Within RPBE + dilute-defect thermodynamics, Pt2Al3 (space group P-3m1) (Al-rich by 0.2 at.%) (remark: the same calculation in r2SCAN missed its lab check on diffusion in compounds; a lower path may exist) is found to have an effective diffusion activation energy, Pt vacancy mechanism, c direction, 300 °C, including vacancy formation and migration of 3.17 eV, an effective activation energy for diffusion along c via the Al antisite-vacancy pair at 300 °C (formation + migration) of 3.25 eV, an effective activation energy for diffusion along c via the Pt antisite-vacancy pair at 300 °C (formation + migration) of 7.16 eV, a total effective activation energy along c for diffusion by vacancy pairs (divacancies) at 300 °C, formation plus migration of 4.24 eV and an effective diffusion activation energy, interstitial Pt, c direction, 300 °C, including formation and migration contributions of 5.20 eV.
Pt2Si (space group I4/mmm) (Si-rich by 0.2 at.%) was studied in r2SCAN + dilute-defect thermodynamics (remark: this method missed its lab check on diffusion in compounds), where its effective diffusion activation energy, Pt vacancy mechanism, c direction, 300 °C, including vacancy formation and migration equals 2.07 eV and its effective diffusion activation energy, interstitial Pt, c direction, 300 °C, including formation and migration contributions equals 4.79 eV.